Within r²SCAN on HSE06 geometries, interstitial W in diamond cubic silicon (charge +1, spin 1/2, about C3v symmetry, nucleus: Si with 4 Si at 2.35 to 2.37 Å, 5.93 Å from the atom with the most spin, mean of 3 alike) (remark: sensitive to the k-mesh) is found to have a Voronoi spin population of the atom of 0.009 electrons.